Computed values

Within DFT-PBEsol, the solute Ag on the (111) surface of Co [Fm-3m] (unreconstructed, with the B step (close-packed, with a triangular microfacet), on the vicinal (332) surface with terraces 11.3 Å wide, one Ag per 7.3 Å of step, with Ag in place of a top-layer Co atom in the terrace's middle) is found to have an Ag site moment, m(Ag) of 0.0 Bohr magnetons.